Calculated properties

rock-salt YS by LDA -> density of states within about 0.4 eV of the Fermi level 0.442 states/eV per atom
tetragonal Ti2Nb2CN3 (P4/mmm, No. 123), neutral carbon on the nitrogen site (CN) (next to 2 Nb and 4 Ti), cell size N_atoms = 32 by PBEsol -> density of states within about 0.4 eV of the Fermi level 0.402 states/eV per atom
hexagonal Mg-Y-Ag compound Mg6YAg4 (P-6m2, No. 187), calcium substitutional on magnesium (CaMg) (4-fold site), 1-in-18 replacement by HSE06 -> density of states within about 0.4 eV of the Fermi level 0.388 states/eV per atom
TiSnTaSe6 (P3m1) by r²SCAN -> density of states within about 0.4 eV of the Fermi level 0.307 states/eV per atom